First-principles data

compound  method  remark  hopping rate per path in the second easiest direction at 25 °C [s⁻¹]  hopping rate per path in the second easiest direction at 100 °C [s⁻¹]  hopping rate per path in the second easiest direction at 250 °C [s⁻¹]  hopping rate per path in the second easiest direction at 400 °C [s⁻¹]
lone Ga atom adsorbed on H-covered Si(100)-2×1 (two H per dimer, one on each Si atom)  transition-state theory on r2SCAN+rVV10  this method missed its lab check on barriers  4.4e+07  3.6e+08  3.9e+09  1.5e+10
Sn adatom on clean wz-ZnO(10$\bar{1}$0), single-adatom limit  transition-state theory on rev-vdW-DF2 with r2SCAN+rVV10's prefactor  the same calculation in r2SCAN+rVV10 missed its lab check on barriers; the adatom is metastable, as it's lower once it enters or rearranges the surface; assumes that the spin changes freely along the path  5.8e-13  7.1e-08  0.045  75